Simulation summary

LiAgCo2O4 (P63/mmc), (0001) surface, no spin by r2SCAN+U => IP 3.13 eV
Sr2Rh3Ir2B4 (Fmmm), spin-orbit: if heavy by Eliashberg theory (on r2SCAN's linear response, with PBEsol's spin-orbit correction) => superconducting critical temperature T$_{c}$ from the isotropic Eliashberg equations 10.6 K, anisotropic Migdal–Eliashberg critical temperature T$_{c}$ (r²SCAN, SOC-corrected where applicable) 14.4 K, total EPC strength 0.82, ω$_{log}$ (r2SCAN, with any SOC correction) 25.4 meV, r2SCAN electronic specific heat coefficient γ, including any spin-orbit correction 20.92 mJ/(mol K²), London magnetic penetration depth of the defect-free crystal (r2SCAN plus any SOC correction) 88 nm